Calculated properties

binary-encounter-Bethe (BEB) theory on G0W0 levels//ωB97X-D3(BJ) predicts that gaseous BCl2(NSi2H6) (name: dichloro(disilylamino)borane) (remark: not checked against measurements) has a Maxwellian electron-impact ionization rate coefficient at Te = 2 eV of 3e-16 m³/s, a Maxwellian electron-impact ionization rate coefficient at Te = 3 eV of 3.1e-15 m³/s, a Maxwellian electron-impact ionization rate coefficient at Te = 5 eV of 2.4e-14 m³/s and a Maxwellian electron-impact ionization rate coefficient at Te = 10 eV of 1.3e-13 m³/s.
binary-encounter-Bethe (BEB) theory on G0W0 levels//ωB97X-D3(BJ) predicts that gaseous AlI (name: aluminium monoiodide) (remark: not checked against measurements) has a Maxwellian electron-impact ionization rate coefficient at Te = 2 eV of 8.1e-16 m³/s, a Maxwellian electron-impact ionization rate coefficient at Te = 3 eV of 5.2e-15 m³/s, a Maxwellian electron-impact ionization rate coefficient at Te = 5 eV of 2.6e-14 m³/s and a Maxwellian electron-impact ionization rate coefficient at Te = 10 eV of 1e-13 m³/s.
binary-encounter-Bethe (BEB) theory on G0W0 levels//ωB97X-D3(BJ) predicts that gaseous RuCpMe (name: (cyclopentadienyl)(methyl)ruthenium) (remark: not checked against measurements) has a Maxwellian electron-impact ionization rate coefficient at Te = 2 eV of 1.8e-15 m³/s, a Maxwellian electron-impact ionization rate coefficient at Te = 3 eV of 9.6e-15 m³/s, a Maxwellian electron-impact ionization rate coefficient at Te = 5 eV of 4.6e-14 m³/s and a Maxwellian electron-impact ionization rate coefficient at Te = 10 eV of 1.9e-13 m³/s.
binary-encounter-Bethe (BEB) theory on G0W0 levels//ωB97X-D3(BJ) predicts that gaseous LiMe (name: methyllithium) (remark: not checked against measurements) has a Maxwellian electron-impact ionization rate coefficient at Te = 2 eV of 8.1e-16 m³/s, a Maxwellian electron-impact ionization rate coefficient at Te = 3 eV of 4.1e-15 m³/s, a Maxwellian electron-impact ionization rate coefficient at Te = 5 eV of 1.8e-14 m³/s and a Maxwellian electron-impact ionization rate coefficient at Te = 10 eV of 6.6e-14 m³/s.